First-principles data

Within DFT (r2SCAN), ErRbO₂ (space group R3̄m, No. 166) (at 300 K) is found to have a lattice thermal conductivity (a) of 11 W/(m K), a lattice thermal conductivity (b) of 11 W/(m K) and a lattice thermal conductivity (c) of 4.9 W/(m K).
Within r2SCAN+U, dolomite-type C$_2$CaCoO$_6$ (at 300 K) is found to have a cubic forces at classical thermal displacements percent of harmonic of 13, a four phonon percent of heat carrying phonons scattering of 11 and a tunnelling percent of conductivity of 6.
TeO$_2$ (tellurium dioxide) (space group Fdd2) was studied in DFT (r2SCAN) (remark: signs depend on the cell's orientation), where its electrons' part of the Pockels coefficient (r42) equals -0.91 pm/V, its electrons' part of the Pockels coefficient (r51) equals -0.21 pm/V, its electrons' part of the Pockels coefficient (r33) equals -1.89 pm/V, its electrons' part of the Pockels coefficient (r13) equals -0.16 pm/V and its electrons' part of the Pockels coefficient (r23) equals -0.59 pm/V.
Within DFT (r2SCAN), Gd3Si2S8Br (space group C2/c) (remark: has imaginary modes) is found to have a most imaginary phonon frequency of -16 cm-1, a highest phonon frequency of 576 cm-1 and a highest longitudinal phonon frequency at gamma of 575 cm-1.
Within DFT (r2SCAN), morinite (NaCa$_2$Al$_2$(PO$_4$)$_2$(OH)F$_4$·2H$_2$O) is found to have a vibrational free energy (50 K) of 125 meV/atom, a vibrational free energy (100 K) of 124 meV/atom, a vibrational free energy (200 K) of 118 meV/atom, a vibrational free energy (298 K) of 107 meV/atom, a vibrational free energy (600 K) of 42 meV/atom and a vibrational free energy (1000 K) of -92 meV/atom.
Within DFT (r2SCAN), β-SrCN2 (space group R-3m) is found to have a highest polar longitudinal frequency of 2187 cm-1.
Within DFT (r2SCAN), Na2U2O7 (space group C2/m) (remark: has imaginary modes; without LO-TO splitting) is found to have a top optical phonon of 823 cm⁻¹.
Within r2SCAN+U, LiNbO3-type manganese titanate (at 600 K) is found to have a frequency below which heat is carried in 100 nm grains (50%) of 98 cm-1 and a frequency below which heat is carried in 100 nm grains (90%) of 303 cm-1.
Within r2SCAN + spin-orbit coupling, conduction-band electrons in As$_5$Cs$_3$O$_9$ (space group P31m) is found to have a Seebeck coefficient at 900 K (doping 1e+18 per cm³) of -599 μV/K, a Seebeck coefficient at 900 K (doping 1e+19 per cm³) of -402 μV/K, a Seebeck coefficient at 900 K (doping 1e+20 per cm³) of -213 μV/K and a Seebeck coefficient at 900 K (doping 1e+21 per cm³) of -76 μV/K.
Within PBEsol + spin-orbit coupling, Zr5CuBi3 (space group P63/mcm) is found to have a phonon energy below which half of the resistivity at 77 K lies of 10 meV.
Within DFT (r2SCAN), AlCaO$_6$ScSi (space group C2) is found to have a powder d of 0.34 pm/V, a largest d with pump and harmonic polarised alike of 0.60 pm/V and a Miller ratio of 0.033 pm/V.
Within r2SCAN + spin-orbit coupling, conduction-band electrons in AgBa$_4$O$_{12}$Sb$_3$ (space group Im-3m) (remark: The undoped crystal's own electrons and holes change the coefficient by 10 μV/K or more up to 10¹⁸ per cm³ at 600 K and up to 10¹⁹ at 900 K, and the second set's often at heavier doping and lower temperature too. Those values hang on the gap, and on giving electrons and holes the same relaxation time. r2SCAN usually makes a gap too narrow. HSE06 gives these bands a gap of 1.23 eV) is found to have a Seebeck coefficient at 600 K (doping 1e+18 per cm³) of -295 μV/K, a Seebeck coefficient at 600 K (doping 1e+19 per cm³) of -218 μV/K and a Seebeck coefficient at 600 K (doping 1e+20 per cm³) of -74 μV/K.